amorphous gallium zinc oxide with an atomic Ga:Zn ratio of 1:2, O atom (neighbours Ga at 1.81 Å (which has 4 O), Zn at 1.94 Å (4 O), Zn at 2.02 Å (4 O), Zn at 2.21 Å (4 O)), quenched sample no. 4, free of defects, convolved with a 1 eV broadening function, energies calibrated on the observed peak of ZnO by LAK with a full core hole on r2SCAN geometries (remark: not checked against measurements; a learned potential made the glass) -> O K-edge σ_abs at peak 1 of 3 1.01 Mb, O K-edge absorption cross section at the 2nd of 3 peaks 0.96 Mb, O K-edge absorption cross section at the 3rd of 3 peaks 0.62 Mb
a-In–Ga–Zn–O with cation ratio In:Ga:Zn = 3:1:2, O atom (neighbours Ga at 1.85 Å (which has 4 O), Zn at 2.06 Å (4 O), In at 2.08 Å (5 O)), quenched sample no. 6, free of defects, convolved with a 1 eV broadening function, energies calibrated on the observed peak of ZnO by r2SCAN with a full core hole (remark: not checked against measurements; a learned potential made the glass) -> O K-edge XAS cross section at the maximum of the sole peak 1.10 Mb
a-In–Ga–Zn–O with cation ratio In:Ga:Zn = 3:2:1, mean spectrum of 64 random O atoms, pristine, broadened by 1 eV, energies aligned to the experimental peak of ZnO by LAK with a full core hole on r2SCAN geometries (remark: not checked against measurements; a learned potential made the glass) -> O K-edge XAS cross section at the maximum of the sole peak 0.89 Mb
amorphous indium gallium oxide with an atomic In:Ga ratio of 1:5, O atom (neighbours Ga at 1.78 Å (which has 4 O), Ga at 1.98 Å (5 O), In at 2.11 Å (6 O)), quenched sample no. 3, free of defects, convolved with a 1 eV broadening function, energies calibrated on the observed peak of ZnO by r2SCAN with a full core hole (remark: not checked against measurements; a learned potential made the glass) -> O K-edge σ_abs at peak 1 of 4 1.19 Mb, O K-edge absorption cross section at the 2nd of 4 peaks 0.81 Mb, O K-edge absorption cross section at the 3rd of 4 peaks 0.63 Mb, oxygen K-edge X-ray absorption cross section at peak 4 of 4 0.41 Mb
amorphous Ga2O3, O atom (neighbours Ga at 1.82 Å (which has 4 O), Ga at 1.97 Å (6 O), Ga at 1.98 Å (5 O)), defect-free, quenched sample 5, 1 eV broadening, energy scale calibrated to ZnO's measured peak by LAK with a full core hole on r2SCAN geometries (remark: not checked against measurements; a learned potential made the glass) -> O K-edge σ_abs at peak 1 of 4 1.08 Mb, O K-edge absorption cross section at the 2nd of 4 peaks 0.72 Mb, O K-edge absorption cross section at the 3rd of 4 peaks 0.68 Mb, oxygen K-edge X-ray absorption cross section at peak 4 of 4 0.35 Mb
amorphous In-Ga-Zn oxide (In:Ga:Zn = 2:3:1), O atom (of a hydroxyl; neighbours Ga at 1.91 Å (which has 4 O), In at 2.25 Å (5 O), Zn at 2.45 Å (5 O); H at 0.982 Å; 0.98 Å from the defect) at interstitial H (charge +1; as a hydroxyl; nearest metals Ga at 2.5 Å, In at 2.7 Å, In at 2.9 Å, Zn at 3.1 Å and Ga at 3.1 Å), 1 eV broadening, energy scale calibrated to ZnO's measured peak by r2SCAN with half a core hole (remark: not checked against measurements; a learned potential made the glass) -> O K-edge XAS cross section at the maximum of the sole peak 1.46 Mb
a-In–Ga–Zn–O with cation ratio In:Ga:Zn = 10:1:1, O atom (neighbours In at 2.07 Å (which has 5 O), In at 2.07 Å (5 O), In at 2.15 Å (6 O)), quenched structure 6 without defects, reorganized into a lower-energy form, spectrum broadened by 1 eV, energy scale aligned using the measured ZnO peak by r2SCAN with half a core hole (remark: not checked against measurements; a learned potential made the glass) -> O K-edge σ_abs at peak 1 of 3 1.09 Mb, O K-edge absorption cross section at the 2nd of 3 peaks 0.72 Mb, O K-edge absorption cross section at the 3rd of 3 peaks 0.84 Mb
amorphous In-Zn oxide (In:Zn = 2:1), O atom (neighbours Zn at 1.96 Å (which has 4 O), In at 2.16 Å (5 O), In at 2.31 Å (5 O), In at 2.38 Å (6 O); 2.37 Å from the defect) at an O vacancy (charge +2; the missing O was bonded to 4 In; nearest metals In at 2.0 Å, In at 2.1 Å, In at 2.3 Å, In at 2.6 Å and In at 3.4 Å), 1 eV broadening, energy scale calibrated to ZnO's measured peak by r2SCAN with half a core hole (remark: not checked against measurements; a learned potential made the glass) -> O K-edge σ_abs at peak 1 of 4 1.02 Mb, O K-edge absorption cross section at the 2nd of 4 peaks 1.01 Mb, O K-edge absorption cross section at the 3rd of 4 peaks 0.81 Mb, oxygen K-edge X-ray absorption cross section at peak 4 of 4 0.45 Mb
amorphous indium zinc oxide with an atomic In:Zn ratio of 5:1, O atom (neighbours In at 2.05 Å (which has 5 O), In at 2.21 Å (6 O), In at 2.21 Å (5 O)), quenched sample no. 7, free of defects, convolved with a 1 eV broadening function, energies calibrated on the observed peak of ZnO by r2SCAN with half a core hole (remark: not checked against measurements; a learned potential made the glass) -> O K-edge σ_abs at peak 1 of 3 1.18 Mb, O K-edge absorption cross section at the 2nd of 3 peaks 0.87 Mb, O K-edge absorption cross section at the 3rd of 3 peaks 0.77 Mb
amorphous gallium zinc oxide with an atomic Ga:Zn ratio of 1:1, O atom (neighbours Ga at 1.91 Å (which has 5 O), Zn at 1.98 Å (4 O), Zn at 2.00 Å (5 O), Zn at 2.02 Å (4 O)), quenched sample no. 8, free of defects, convolved with a 1 eV broadening function, energies calibrated on the observed peak of ZnO by r2SCAN with half a core hole (remark: not checked against measurements; a learned potential made the glass) -> O K-edge σ_abs at peak 1 of 2 1.09 Mb, O K-edge absorption cross section at the 2nd of 2 peaks 0.79 Mb
amorphous In-Ga-Zn oxide (In:Ga:Zn = 2:1:3), O atom (neighbours Zn at 1.94 Å (which has 4 O), In at 2.10 Å (6 O), In at 2.13 Å (6 O), In at 2.32 Å (6 O)), defect-free, quenched sample 1, 1 eV broadening, energy scale calibrated to ZnO's measured peak by r2SCAN with half a core hole (remark: not checked against measurements; a learned potential made the glass) -> O K-edge σ_abs at peak 1 of 2 0.94 Mb, O K-edge absorption cross section at the 2nd of 2 peaks 1.19 Mb
amorphous Ga-Zn oxide (Ga:Zn = 5:1), O atom (neighbours Ga at 1.85 Å (which has 5 O), Ga at 1.87 Å (4 O), Ga at 2.02 Å (5 O); 1.45 Å from the defect) at an O vacancy (charge +2; the missing O was bonded to 3 Ga; nearest metals Ga at 1.8 Å, Ga at 2.0 Å, Ga at 2.4 Å, Ga at 3.2 Å and Ga at 3.2 Å), 1 eV broadening, energy scale calibrated to ZnO's measured peak by LAK with a full core hole on r2SCAN geometries (remark: not checked against measurements; a learned potential made the glass) -> O K-edge σ_abs at peak 1 of 5 1.12 Mb, O K-edge absorption cross section at the 2nd of 5 peaks 0.81 Mb, O K-edge absorption cross section at the 3rd of 5 peaks 0.59 Mb, oxygen K-edge X-ray absorption cross section at peak 4 of 5 0.59 Mb, oxygen K-edge X-ray absorption cross section at peak 5 of 5 0.42 Mb
low-density a-InGaZnO₄ (ρ = 4.75 g/cm³), mean spectrum of 8 random O atoms, quenched sample no. 7, free of defects, convolved with a 1 eV broadening function, energies calibrated on the observed peak of ZnO by LAK with a full core hole on r2SCAN geometries (remark: not checked against measurements; a learned potential made the glass) -> O K-edge XAS cross section at the maximum of the sole peak 0.96 Mb
a-In–Ga–Zn–O with cation ratio In:Ga:Zn = 1:1:2, O atom (neighbours Zn at 1.82 Å (which has 4 O), Zn at 1.91 Å (4 O), In at 2.14 Å (6 O)), quenched sample no. 8, free of defects, convolved with a 1 eV broadening function, energies calibrated on the observed peak of ZnO by r2SCAN with half a core hole (remark: not checked against measurements; a learned potential made the glass) -> O K-edge σ_abs at peak 1 of 4 0.78 Mb, O K-edge absorption cross section at the 2nd of 4 peaks 1.19 Mb, O K-edge absorption cross section at the 3rd of 4 peaks 0.71 Mb, oxygen K-edge X-ray absorption cross section at peak 4 of 4 0.50 Mb
amorphous In-Zn oxide (In:Zn = 1:3), O atom (neighbours In at 2.16 Å (which has 5 O), In at 2.21 Å (5 O), In at 2.32 Å (5 O), Zn at 2.48 Å (5 O); 1.65 Å from the defect) at an O vacancy (charge +2; the missing O was bonded to 3 In and 1 Zn; nearest metals In at 2.0 Å, Zn at 2.3 Å, In at 2.4 Å, In at 2.7 Å and In at 3.5 Å), 1 eV broadening, energy scale calibrated to ZnO's measured peak by LAK with a full core hole on r2SCAN geometries (remark: not checked against measurements; a learned potential made the glass; includes a lasting rearrangement of the glass) -> O K-edge σ_abs at peak 1 of 3 0.89 Mb, O K-edge absorption cross section at the 2nd of 3 peaks 0.77 Mb, O K-edge absorption cross section at the 3rd of 3 peaks 0.71 Mb
amorphous gallium zinc oxide with an atomic Ga:Zn ratio of 1:5, O atom (neighbours Ga at 1.84 Å (which has 4 O), Zn at 1.88 Å (4 O), Zn at 1.91 Å (4 O)), quenched sample no. 4, free of defects, convolved with a 1 eV broadening function, energies calibrated on the observed peak of ZnO by r2SCAN with half a core hole (remark: not checked against measurements; a learned potential made the glass) -> O K-edge XAS cross section at the maximum of the sole peak 1.35 Mb